Computed values

MgY8S4(101) surface in I4/m, 3.7 Å film
functional: DFT-PBEsol
E_surf: 1.25 J m⁻²